DFT results

At the HSE06 level, Zn₂₆SnTe₂₇ (space group P3m1) shows a calculated band gap of 2.01 eV.
At the r2SCAN+rVV10 level, Sn3O4 (space group Pca21) shows a density of 6.16 g/cm³, an energy above competing phases of 51 meV/atom and a cohesive energy of 4.74 eV/atom.
According to r²SCAN, the (101) surface of marcasite-type RuP2 (space group Pnnm) has an adsorption energy of whole H2 in r2SCAN of -0.51 eV.
At the r2SCAN+rVV10 level, As₄S₃ (tetraarsenic trisulfide) (space group P2₁/m) shows an energy above competing phases of 22 meV/atom.
According to r²SCAN, Ti6C2O (space group P42/mnm) has a volume of 12.8 Å³/atom.
According to r2SCAN+rVV10, LaO (lanthanum monoxide) (space group P3̄m1) has a net magnetic moment of 0.00 μB/atom.
According to r²SCAN, Au₂Zn (space group P3̄m1) has a density of 15.38 g/cm³, an energy above competing phases of 62 meV/atom, a cohesive energy of 2.89 eV/atom and a states at Fermi level of 0.26 per eV per atom.
At the r2SCAN+rVV10 level, the (110) facet of AlAsO₄ (aluminium arsenate) (space group I4₁md) shows a surface energy of 1.35 J/m2.
At the HSE06 level, Tm₂GeO₅ (space group P2₁/c) shows a formation energy of -3.08 eV/atom.
At the r²SCAN level, CeCo2P2 (space group P4/nmm) shows a formation energy of -1.03 eV/atom.
At the r2SCAN+rVV10 level, GeOsSe (space group Pca21) shows a net magnetic moment of 0.00 μB/atom.
At the r²SCAN level, the (410) surface of YPd (space group Pnma) shows a surface energy of 1.12 J/m2.
According to r²SCAN, the (100) facet of Ti₁₃Mo₄Pt₁₅N₆ (space group Pm3̄m) has a surface energy of 2.03 J/m2.
According to r²SCAN, AmTe (space group Fm-3m) has a bulk modulus of 39 GPa.
According to PBEsol, Nb₁₆N₁₇ (space group I4̄m2) has a bulk modulus of 336 GPa.
According to band alignment (HSE06, as a correction to r2SCAN), the (111) facet of Sr(IO₃)₂ (strontium iodate) (space group Pa3̄) (against: SiC) (remark: about 2.1 eV less on a face of like energy) has a barrier for holes from cubic SiC by HSE06 of 0.79 eV and a limiting barrier from cubic SiC by HSE06 of 0.79 eV.
At the r²SCAN level, the (103) facet of MgNi₂As₂ (space group I4/mmm) shows an adsorption energy of whole H2 in r2SCAN of -0.06 eV.
At the r²SCAN level, the (0001) surface of Ti2Re3Al (space group P63/mmc) shows a surface energy of 2.45 J/m2.
According to HSE06, In₇Ga₈Al₁₆IrO₄₈ (space group P2) has a net magnetic moment of 0.00 μB/atom.
According to r²SCAN, the (110) facet of LiAgB₂S₄ (space group I4̄) has a surface energy of 0.25 J/m2.
According to HSE06, Ca2Pt3O8 (space group R-3m) has a calculated least direct gap of 3.07 eV.
According to r²SCAN, Ag₃CdAl₂ (space group P3m1) has a shear modulus of 36.2 GPa and a Young's modulus of 96.3 GPa.
According to r2SCAN+rVV10, the (001) facet of B₁₄As₃P₁₁ (space group P4̄m2) (remark: may be polar) has a surface energy of 2.09 J/m2.
According to r2SCAN+rVV10, the (001) facet of LiMgCd₄Zn₅InS₁₂ (space group P2/m) has a semilocal ionisation energy of 7.00 eV and a semilocal electron affinity of 4.93 eV.